formula  symmetry  case  method  result
WCo₂Si₃  P-4m2  +0.8% biaxial strain in the (001) plane  PBEsol  atomic volume 13.5 Å³ per atom
Ga5P2AsSb2  R3m  -  r2SCAN  ρ_calc 5.023 g cm⁻³; average nearest-neighbor distance ⟨d_NN⟩ 2.453 Å; a-axis lattice constant 4.084 Å; c-axis length 100.1 Å; ⟨d⟩ from the Ga site to its 4 NNs 2.504 Å